## 2-atom Cu cluster on TiN(111), with a full layer of O in the places of the next N, and H on one O in three, lowest form found, unreacted with the surface
GGA-PBEsol results
remark: the same calculation in r2SCAN+rVV10 missed its lab check; an idealized termination
energy per atom relative to the bulk metal: 2.14 eV
energy released per atom on forming the adsorbed cluster from free gas-phase atoms (positive if exothermic): 1.93 eV